{"compound": "gaseous cyclo[CH(SiI3)CHCHCHCH]", "method": "PBE0-D3(BJ)", "shortest Si-I distance [angstrom]": 2.430, "longest silicon-iodine bond length [angstrom]": 2.44, "Si–C distance [angstrom]": 1.89, "shortest C-H distance [angstrom]": 1.080, "longest carbon-hydrogen bond length [angstrom]": 1.09, "d_min(C-C) [angstrom]": 1.350}